{"compound": "unimolecular gas-phase decomposition of SiH(NSi2H6) to SiH + NSi2H6", "method": "B2GP-PLYP-D3(BJ)//ωB97X-D3(BJ)", "remark": "not checked against measurements", "bond dissociation energy at 0 K [eV]": 4.70}
{"compound": "B-Ta2O5", "space_group": "C2/c", "system": "interstitial F, with the pure elements as reservoirs", "method": "HSE", "remark": "a lower state may be missing; not checked against measurements", "ΔHf (EF = E_VBM + Eg/2) [eV]": 0.08, "most stable charge state with the Fermi level at midgap [e]": -1, "defect formation energy of the -1 charge state for EF at the valence band edge [eV]": 2.46}
{"compound": "Si dangling-bond centre with three Si neighbours near the interface of SiO2 and Si0.75Ge0.25(001) strained to Si", "system": "0.8 Å into the Si0.75Ge0.25 from interface 2, total charge 0, reaction: Si• + HF → Si-F + H", "method": "r2SCAN+rVV10", "remark": "one path at one site in one model; the released atom ends up bonded, not free; not checked against measurements", "initial-state energy, EIS, with the lone neutral dangling bond and HF in the gas phase as the energy zero [eV]": -0.28, "ΔETS vs. DB⁰ + HF(g) [eV]": 0.76, "reaction energy referenced to isolated reactants, with the products fully separated [eV]": 0.27}
{"compound": "In substituting for one Ni atom at a depth of 2.1 Å in Al/Ni-terminated NiAl(110)", "method": "RPBE on rescaled rev-vdW-DF2 geometries", "remark": "the same calculation in rev-vdW-DF2 missed its lab check on pure metals; metastable, as a structure with a displaced host atom lies over 1 eV lower", "substitutional formation energy E_f (μ_In from gaseous InH3 minus 3/2 H2, μ_Ni from ferromagnetic solid Ni) [eV]": 0.97, "seg. energy (ref. like site at depth 4.2 Å, negative favors this site) [eV]": -0.52}
{"compound": "amorphous InGaZnO4", "system": "O atom (bonded to 1 In, 1 Ga and 2 Zn; 2.70 Å from the defect) at interstitial H (charge -1; as H on metal; nearest metals Zn at 1.7 Å, Ga at 1.7 Å, Zn at 2.7 Å, Ga at 3.2 Å and Ga at 3.2 Å)", "method": "r²SCAN", "remark": "such values missed their lab check; a learned potential made the glass; usually not the lowest form at this charge", "¹⁷O quadrupole coupling C_Q (eQV_zz/h) [MHz]": 1.27, "η (EFG)": 0.33}
{"compound": "OH-terminated a-SiO2, 4.1 OH/nm²", "system": "etch step (*O)3Si(OH) + HCl(g) → (*O)3SiCl + H2O(g) (HCl replacing OH), Si site, starting Si-O bonds (Å): 1.59, 1.61, 1.64, 1.65, cell 1.45 nm²", "method": "HSE06-D3(BJ)//r2SCAN+rVV10", "remark": "not checked against measurements; one patch of a glass that a learned potential made; one site of one small amorphous model; the surface is metastable, as it has a lower form", "reactant adsorption energy before reaction (negative means binding) [eV]": -0.49, "reaction energy from the separated reactants to the separated products [eV]": 0.48, "overall reaction energy at the most favorable site found, separated reactants to separated products [eV]": 0.43, "reaction energy with products still adsorbed, relative to the separated reactants [eV]": 0.25, "desorption energy (E_des) of the gas-phase product [eV]": 0.23}
{"compound": "an SnS-type monolayer of GeSe", "system": "at -4% biaxial strain, in a form with no polar shift, on the polar form's lattice", "method": "r²SCAN", "remark": "not checked against measurements; the gap closes away from the polar form, so it's sensitive to the k-mesh", "energy measured from that of the polar phase [meV per 4-atom cell]": 510.74}
{"compound": "CH4* → CH3* + H* step on an Ru(0001) surface pre-dosed with 6.9 CH3 per nm²", "system": "periodic surface cell of 1.02 square nanometres", "method": "optB88-vdW//rev-vdW-DF2", "remark": "not checked against measurements", "reaction energy relative to isolated adsorbed species, without coadsorbate interactions [eV]": 0.32}
{"compound": "the L12 Al3Sc(111) / about 10 Å of melt-quenched TaN / L12 Al3Sc(111) junction", "system": "the lowest in energy of 3 small samples, listed from the bottom up, close-packed rows parallel, the two leads twinned", "method": "r2SCAN + Landauer transport", "remark": "this method missed its lab check on sharp joins of pure metals; a learned potential made the glass; the film has reacted with the leads", "RA [fΩ m²]": 6.81, "average electron reflection coefficient [%]": 78.6, "Landauer conductance per unit area [×10¹⁵ S/m²]": 0.1154}
{"compound": "the gas-phase ion-pair formation e⁻ + Zr(SiH3)4 → Zr(SiH3)3⁺ (rearranged) + SiH3⁻ + e⁻", "method": "ωB97M-V//ωB97X-D3(BJ)", "remark": "not checked against measurements", "thermochemical threshold at 0 K [eV]": 6.50}
{"compound": "AlN", "space_group": "P63mc", "system": "wurtzite phase, under pure shear stress on the (0001) plane in the [1-100] direction", "method": "r²SCAN", "shear-induced dilatation at 1.4% shear strain [%]": 0.0, "shear-induced dilatation at 3.5% shear strain [%]": 0.0, "shear-induced dilatation at 7% shear strain [%]": 0.0, "shear-induced dilatation at 10.5% shear strain [%]": -0.1, "shear-induced dilatation at 14% shear strain [%]": -0.3, "shear-induced dilatation at 17.5% shear strain [%]": -0.5}
{"compound": "clean Cu(111)", "system": "reaction CHO2* + H2O → HCOOH + OH* at a full inhibitor layer of HCOOH (bound by HCOOH → CHO2* + ½ H2; 6.7 per nm²), 1.48 nm² periodic slab model", "method": "optB88-vdW//r2SCAN+rVV10", "remark": "r2SCAN+rVV10 missed its lab check on layers' densities and losses; includes a rearrangement of the surface", "activation barrier relative to the adsorbed state [eV]": 0.42}
{"compound": "amorphous In-Ga-O with In:Ga = 1:1", "system": "O atom (bonded to 1 In and 2 Ga; 3.63 Å from the defect) at interstitial H (charge -1; as a hydroxyl; nearest metals In at 2.7 Å, In at 2.7 Å, Ga at 2.9 Å, In at 3.0 Å and In at 3.0 Å)", "method": "LAK on r2SCAN geometries", "remark": "such values missed their lab check; a learned potential made the glass; metals trap two of the electrons, and in HSE06 such forms are almost never as stable as charge +1", "¹⁷O quadrupole coupling C_Q (eQV_zz/h) [MHz]": 5.60}
{"compound": "SiH3(NMe2) on the adsorbate-free Rh(111) surface", "system": "coverage 1.01 per nm², reacted: split into SiC2H6N (on Rh) and 3 × H (on Rh), 3 Si-H bonds opened", "method": "rev-vdW-DF2", "remark": "the same calculation in r2SCAN+rVV10 missed its lab check", "adsorption energy of the reacted state relative to the gas-phase molecule (negative if exothermic) [eV]": -4.06}
{"compound": "amorphous HfO2 film surface with an areal OH density of 6.7/nm²", "system": "(cyclopentadienyl)tris(dimethylamido)hafnium adsorbed on a full inhibitor layer of 2,2,6,6-tetramethyl-3,5-heptanedione (enol) (bound by Hthd + OH* → C11H19O2* + H2O; 1.7 per nm²), 1.19 nm² periodic slab model", "method": "transition-state theory on rev-vdW-DF2//r2SCAN+rVV10", "remark": "not checked against measurements; one patch of a glass that a learned potential made; with estimated vibrations", "log10 of the molecular desorption rate constant in s⁻¹ at 150 °C": 12.4}
{"compound": "phosphorus–strontium neutral-atom pair in isolation", "system": "strontium projectile, phosphorus target at rest, energies in the laboratory system, classical scattering by the repulsive branch of the lowest state identified", "method": "scalar-relativistic r2SCAN", "remark": "not checked against measurements", "Sn(E = 383 eV) [eV Å²]": 595, "Sn(E = 1149 eV) [eV Å²]": 1040, "Sn(E = 3829 eV) [eV Å²]": 1630, "Sn(E = 11487 eV) [eV Å²]": 2310}
{"compound": "interstitial H near the interfaces of Hf0.5Zr0.5O2 over SiO2 on Si(001)", "system": "0.3 Å into the amorphous SiO2 from interface 4, the lower (001) face of Si against SiO2, bonded to 1 O at charge +1, bonded to 1 Si at charge -1", "method": "TASK", "remark": "one site in one model; shallow levels aren't counted; its depth differs with its charge", "equilibrium trap charge state with EF at Ev of Si [e]": 1, "equilibrium charge state at EF = EC in Si [e]": -1}
{"compound": "CdCl2-type CoCl2", "method": "r2SCAN+rVV10//rev-vdW-DF2", "remark": "not checked against measurements; open d shells are described poorly without a U", "ΔEf [eV/atom]": -1.11, "expt.": "formation enthalpy = -313 kJ/mol (CdCl2 type)"}
{"compound": "Cu(111) substrate with a pseudomorphic Os coating", "system": "3-ML overlayer", "method": "r2SCAN+rVV10", "work function (WF) [eV]": 5.51, "d_min(first layer–Cu_sub) [Å]": 2.68, "Bader charge q per atom, first atomic layer [e]": -0.08, "abs(ms) per atom in the topmost layer, Hirshfeld partitioning [μB]": 0.00, "top-layer d-band center, εd − EF [eV]": -2.10}
{"compound": "amorphous Si3N4 with surface densities of 4.3 NH2 and 4.3 NH per nm²", "system": "reaction [C5H9O2]* + HfCp(NMe2)3 → NMe2* + [C5H9O2]Hf(C5H5)(NMe2)2 (HfCp(NMe2)3 = (cyclopentadienyl)tris(dimethylamido)hafnium) at a full inhibitor layer of pivalic acid (bound by tBuCOOH + NH2* → C5H9O2* + NH3; 3.4 per nm²), supercell area 1.16 nm², p_gas = 10 Pa", "method": "transition-state theory on r2SCAN+rVV10", "remark": "not checked against measurements; from a constrained structure, not a true saddle; its edge-sharing tetrahedra may be unusually reactive; one patch of a glass that a learned potential made; other bonds change too; the final products' energy is unknown; the slab has a lower form; with estimated vibrations", "log10 of the net rate per site in s⁻¹ at 150 °C, ignoring competing reactions": -73.7, "log10 of the net rate per site in s⁻¹ at 250 °C, ignoring competing reactions": -60.4, "log10 of the net rate per site in s⁻¹ at 350 °C, ignoring competing reactions": -51.4}
{"compound": "wurtzite CdS", "system": "Cr_i", "method": "DD-RSH-CAM", "remark": "a lower state may be missing; less sure for a partly filled d or f shell; this method missed its lab check", "trap level Et − Ev (2+/+) [eV]": 1.91, "trap depth Ec − Et (2+/+) [eV]": 0.90}
{"compound": "hydrogen-passivated (2×1) reconstruction of the silicon (001) surface, outside the reaction site", "system": "reaction SiCl4(g) → SiCl3* + Cl* (dissociative adsorption) at the two atoms of one dimer (bare Si and bare Si), 2.36 nm² simulation cell", "method": "rev-vdW-DF2//r2SCAN+rVV10", "remark": "not checked against measurements", "reactant adsorption energy (negative if bound) [eV]": -0.39, "reaction energy ΔE, separated reactants → product [eV]": -2.47}
{"compound": "junction of two Cu3Au-type Al3Sc(111) electrodes separated by a layer of F with an areal density of 11.5 atoms nm⁻²", "system": "from the lower lead upward, close-packed rows aligned, the leads mutually twinned", "method": "r2SCAN + Landauer transport", "remark": "this method missed its lab check on sharp joins of pure metals; an idealized interface; a lower structure may exist", "RA [fΩ m²]": 3.57, "average electron reflection coefficient [%]": 65.8, "Landauer conductance per unit area [×10¹⁵ S/m²]": 0.1843}
{"compound": "metathesis reaction BBr3 + SiH2Cl2 → BBr2Cl + SiH2BrCl in the gas phase", "method": "PBE0-D3(BJ)//ωB97X-D3(BJ)", "remark": "not checked against measurements", "enthalpy of activation at 298 K (singlet pathway, from separated reactants) [kJ/mol]": 94.1}
{"compound": "Ti3O", "space_group": "P-31c", "method": "rev-vdW-DF2", "remark": "not checked against measurements", "harmonic ΔG of formation from Ti(s) + O2(g) at 200 °C and 1 bar O2 [eV/atom]": -1.358, "harmonic ΔG of formation from Ti(s) + O2(g) at 300 °C and 1 bar O2 [eV/atom]": -1.330, "harmonic ΔG of formation from Ti(s) + O2(g) at 400 °C and 1 bar O2 [eV/atom]": -1.302}
{"compound": "Sn-doped Pbcn Hf0.5Zr0.5O2 (6.25 cat.% Sn)", "system": "fully relaxed Hf15Zr15Sn2O64 supercell, one special quasi-random structure", "method": "HSE06 on r2SCAN+rVV10 geometries", "remark": "not checked against measurements", "energy above the polar orthorhombic phase (Pca2_1) [meV per formula unit]": -5.6}
{"compound": "F⁻ formation from gas-phase MoSF4⁻ by neutral loss of MoSF3", "method": "ωB97M-V//ωB97X-D3(BJ)", "remark": "not checked against measurements", "dissociation energy at 0 K [eV]": 4.29}
{"compound": "monoclinic (P21/c) HfO2 with Ce on 9.38% of the cation sites", "system": "stress-free, one quasi-random Hf29Ce3O64 cell", "method": "HSE06 on r2SCAN+rVV10 geometries", "remark": "not checked against measurements", "energy above the polar orthorhombic phase (Pca2_1) [meV per formula unit]": -49.4}
{"compound": "hydrogenated a-SiCN containing 39 atom % H (Si36N22C28H54 supercell)", "system": "reaction Si-N + HF → Si-F + H-N of one molecule with one Si-N bond, bond with min. ETS among those tested", "method": "r2SCAN on r2SCAN+rVV10 geometries", "remark": "barely checked against measurements; the glass is a bond-switching model; probably about 0.2 eV too low, to judge by coupled cluster on molecules; the molecule may have easier ways to react", "barrier height from the molecule's lowest-energy configuration adjacent to the bond [eV]": 0.42}
{"compound": "4H-SiC", "space_group": "P63mc", "system": "Co_C, polytype 4H, site C(k), defect charge -1, Co relaxed off-site (akin to interstitial + adjacent vacancy), defect density 1e20 cm^-3, scattering by free carriers excluded, direction-averaged", "method": "PBEsol (partly with r2SCAN force constants) + T-matrix and Boltzmann transport", "remark": "the same calculation in r2SCAN missed its lab check on dopants that give free carriers; the defect's scattering is probably a little low; from a small supercell, whose images affect the defect strongly", "relative reduction in κph (300 K) [%]": 69, "300 K thermal resistivity rise due to defects [m K/kW]": 5.3}
{"compound": "the gas-phase protolysis RhCl(CO)2 + H2O2 → Rh(OOH)(CO)2 + HCl", "method": "transition-state theory with Eckart tunneling on PW6B95-D3(BJ)//ωB97X-D3(BJ)", "remark": "the same calculation in ωB97M-V missed its lab check on rates", "log10(k∞/cm³ molecule⁻¹ s⁻¹) at 100 °C": -17.2, "log10(k∞/cm³ molecule⁻¹ s⁻¹) at 200 °C": -16.6, "log10(k∞/cm³ molecule⁻¹ s⁻¹) at 300 °C": -16.2, "log10(k∞/cm³ molecule⁻¹ s⁻¹) at 400 °C": -15.9}
{"compound": "Si–Ge bond cleavage in SiH2(GeH3)-GeH3 (a cluster model of SiGe) by aqueous F⁻ in the presence of NH4⁺", "system": "microsolvated by 3 additional H2O, c(preassociated etchant) = 1 mol/L, direct path without an adduct", "method": "r2SCAN-D4/SMD//B3LYP-D4", "remark": "this method missed its lab check", "complexation free energy at 25 °C (reactant complex minus separated reactants) [kJ/mol]": 30.1, "Gibbs energy of the first intermediate relative to the separated reactants (with the bond broken and a new group on the center, 25 °C) [kJ/mol]": 76.2, "Gibbs free energy of the second intermediate (bond cleaved, new group on the central atom) relative to the separated reactants at 25 °C [kJ/mol]": 80.5, "ΔG‡ for H transfer via TS3 measured from the separated reactants at 25 °C [kJ/mol]": 80.5, "ΔG of the product complex vs. separated reactants (25 °C) [kJ/mol]": -3.8}